Simulation summary

[PET-OMAD-S (machine-learned potential)] Sn2ZrGeS4Se4 in C2: formation energy from the elements = -0.47 eV/atom
[PBEsol] Hf2S8TiZr in C222, no. 21 (remark: doubtful: it includes the strain energy of another functional's geometry): formation energy from the elements = -1.40 eV/atom
[PBE] Au3CsO2 in P-3m1, no. 164: formation energy from the elements = -0.45 eV/atom
[PBE] Ca2O6PbTi in Amm2, no. 38: formation energy from the elements = -2.31 eV/atom
[PBE+D3(BJ)] ordered Al1.5Ga0.5O3 in R-3, no. 148, R-3 order with 29% unlike pairs (remark: doubtful: it includes the strain energy of another functional's geometry): formation energy from the elements = -2.74 eV/atom
[SevenNet-l3i5+D3(BJ) (machine-learned potential)] Nb2O5 in Pmmn, no. 59: formation energy from the elements = -2.50 eV/atom; vs lab value: Nb2O5 (phase not stated): formation enthalpy -1903.3 kJ/mol, or -2.8181 eV/atom
[PBEsol] ordered Zr0.5Ti0.5O2 in P21/m, no. 11: formation energy from the elements = -3.29 eV/atom; vs lab value: ZrTiO4 (Pbcn): formation enthalpy -2024.1 kJ/mol (298 K)
[r2SCAN] O6SnSrZr2 in P4/mmm, no. 123: formation energy from the elements = -3.01 eV/atom
[PBEsol] NbReS8W2 in Pmm2, no. 25 (remark: doubtful: it includes the strain energy of another functional's geometry): formation energy from the elements = -1.02 eV/atom
[rev-vdW-DF2] MoSe4Zr in P-6m2, no. 187: formation energy from the elements = -0.88 eV/atom
[PBE] As4ScSn3 in Pm-3m, no. 221: formation energy from the elements = -0.31 eV/atom
[PBE+D3+SOC] CdMg2Se4Zn in Pm, no. 6 (remark: doubtful: it includes the strain energy of another functional's geometry): formation energy from the elements = -0.93 eV/atom
[MACE-MPA-0 (machine-learned potential)] HfO6Zn2Zr in P4/mmm, no. 123: formation energy from the elements = -2.10 eV/atom
[PBE] B2Cr2Tl in Pnnm, no. 58: formation energy from the elements = 0.32 eV/atom
[optB88-vdW] Cu2Si4VY in P4mm, no. 99: formation energy from the elements = -0.22 eV/atom
[LDA] As2Pd in C2/c, no. 15: formation energy from the elements = -0.29 eV/atom
[LDA] CoSb6Te2 in P-62m, no. 189: formation energy from the elements = 0.13 eV/atom
[PBE] pyrochlore O7Pb2Ta2 in Fd-3m, no. 227 (remark: doubtful: it includes the strain energy of another functional's geometry): formation energy from the elements = -2.31 eV/atom
[PET-OMat-S (machine-learned potential)] FeSb3 skutterudite: formation energy from the elements = -0.02 eV/atom
[r2SCAN] C5HfTa4 in R-3m, no. 166 (remark: doubtful: it includes the strain energy of another functional's geometry): formation energy from the elements = -0.84 eV/atom
[r2SCAN] Al2FeLa3O9 in P4/mmm, no. 123 (remark: doubtful: it includes the strain energy of another functional's geometry): formation energy from the elements = -3.33 eV/atom
[PBE] ClHf2PSi2 in P4mm, no. 99: formation energy from the elements = -0.81 eV/atom
[SevenNet-0 (machine-learned potential)] Hf2Mo3N5 in I4/mmm: formation energy from the elements = -0.85 eV/atom
[PBE] AgBePt2 in Fm-3m, no. 225: formation energy from the elements = -0.08 eV/atom
[PET-OMAD-S (machine-learned potential)] In3P2Sb in P3m1, no. 156: formation energy from the elements = -0.11 eV/atom
[r2SCAN] CsHf2InO6 in P4/mmm, no. 123 (remark: doubtful: it includes the strain energy of another functional's geometry): formation energy from the elements = -2.72 eV/atom
[PBE+U] O5Rb4V2 in P21/c, no. 14: formation energy from the elements = -1.94 eV/atom
[PET-OMat-S (machine-learned potential)] SnSi2CGe2 in P3m1 (remark: doubtful: it includes the strain energy of another functional's geometry): formation energy from the elements = 0.32 eV/atom
[rev-vdW-DF2] GaO2Tl in P4mm, no. 99: formation energy from the elements = -1.07 eV/atom
[LDA] ordered In0.5Al0.5N in P3m1, no. 156: formation energy from the elements = -0.86 eV/atom
[PBEsol] C2TaW in R-3m, no. 166: formation energy from the elements = -0.28 eV/atom
[PET-MAD-S 1.6 (machine-learned potential)] ordered Al0.5Ga0.5As in P1, no. 1: formation energy from the elements = -0.52 eV/atom